DFT results

* antimony telluride iodide [C2/m]: r2SCAN+rVV10 average on-site force constant of Sb 90 N/m, average on-site force constant of Te 97 N/m, average on-site force constant of I 35 N/m
* PdS2SeSi [C2/m]: r2SCAN+rVV10 average on-site force constant of Pd 191 N/m, average on-site force constant of Si 272 N/m, average on-site force constant of Se 173 N/m, average on-site force constant of S 172 N/m
* MgCl2·2H2O [C2/m]: r2SCAN+rVV10 average on-site force constant of Mg 133 N/m, average on-site force constant of O 589 N/m, average on-site force constant of H 270 N/m, average on-site force constant of Cl 66 N/m
* Ca10(AsO4)6Se [P-3]: r2SCAN average on-site force constant of Ca 113 N/m, average on-site force constant of As 815 N/m, average on-site force constant of O 255 N/m, average on-site force constant of Se 73 N/m
* GeVZr [I4/mmm]: r2SCAN average on-site force constant of Zr 184 N/m, average on-site force constant of V 157 N/m, average on-site force constant of Ge 186 N/m
* GeS2Se2Sr2 [Ama2]: r2SCAN+rVV10 average on-site force constant of Sr 70 N/m, average on-site force constant of Ge 246 N/m, average on-site force constant of Se 101 N/m, average on-site force constant of S 124 N/m
* GeSc4Te4 [C2/m]: r2SCAN+rVV10 average on-site force constant of Sc 100 N/m, average on-site force constant of Ge 125 N/m, average on-site force constant of Te 96 N/m
* AuBNi3Y [P6/mmm]: r2SCAN average on-site force constant of Y 107 N/m, average on-site force constant of Ni 155 N/m, average on-site force constant of Au 149 N/m, average on-site force constant of B 192 N/m
* As2SSe2 [C2/m]: r2SCAN+rVV10 average on-site force constant of As 112 N/m, average on-site force constant of Se 94 N/m, average on-site force constant of S 93 N/m
* monoclinic lithium metastannate [C2/c]: r2SCAN average on-site force constant of Li 43 N/m, average on-site force constant of Sn 470 N/m, average on-site force constant of O 191 N/m
* FH2O2Rb [P-421m]: r2SCAN average on-site force constant of Rb 38 N/m, average on-site force constant of O 412 N/m, average on-site force constant of H 231 N/m, average on-site force constant of F 62 N/m
* magnesium ditantalate [Pbcn]: r2SCAN average on-site force constant of Mg 145 N/m, average on-site force constant of Ta 578 N/m, average on-site force constant of O 254 N/m